Simulation summary

Calculations on Y2LaInO [P4/mmm] with r2SCAN+D3(BJ)-ATM yield a cell volume per atom of 23 Å³ per atom.